Calculated properties

trigonal HgZn₂S₃(112̄0) (space group #156), 7.8 Å thick film by LDA → electron affinity 4.05 eV
Ca₂PbBr₆, neutral lead antisite on the calcium site (Pb_Ca) in a sheet, 27-site supercell by LDA → electron affinity 3.90 eV
tetragonal Tl₄InBr₅(110) (space group #87), 22.0 Å thick film by vdW-DF2 → electron affinity 3.19 eV
monoclinic wolframite scandium orthoniobate(110), 11.0 Å thick film by LDA → electron affinity 4.06 eV
Mo2SSe2Te, O substituting for S in a sheet, 1 in 6 by HISS (remark: doubtful) → electron affinity 4.10 eV
orthorhombic ZrGeSSe₃ (space group #36), two-dimensional (2D) nanosheet, 2-layer slab by r2SCAN → electron affinity 4.08 eV
triclinic SrCl₄(100) (space group #2), 20.3 Å thick film by r2SCAN → electron affinity 4.78 eV
CaSn2Bi2 (space group R-3m), (0001) surface, 8.9 Å film by TM → electron affinity 3.67 eV
orthorhombic CuBiS₂(100) (space group #43), 7.6 Å thick film by optB88-vdW → electron affinity 3.52 eV
cubic K₂NiF₆ (potassium hexafluoronickelate) (space group #225), (111) slab, 14.0 Å thick film by r2SCAN → electron affinity 5.60 eV
rhombohedral La₂RuAlO₆(112̄0) (space group #148), 5.5 Å thick film by r2SCAN → electron affinity 3.40 eV
CaCl₂ (calcium dichloride), (101)-oriented slab, thickness ≈ 14 Å, Br substituted for the outermost Cl by r2SCAN → electron affinity 2.12 eV
Cs₂In₂As₂S, (110)-oriented slab, approximately 12 Å thick, indexed in the ordered unit cell, with K on the outermost Cs sites by PBEsol → electron affinity 2.79 eV
cubic KBaHgSb(110) (space group #216), 14.4 Å thick film by TM → electron affinity 2.36 eV
orthorhombic TlF₃ (thallium trifluoride) (space group #62), (010) slab, 10.6 Å thick film by r2SCAN → electron affinity 7.76 eV
rhombohedral Cs₄BeP₂(112̄0) (space group #166), 9.0 Å thick film by r2SCAN → electron affinity 1.54 eV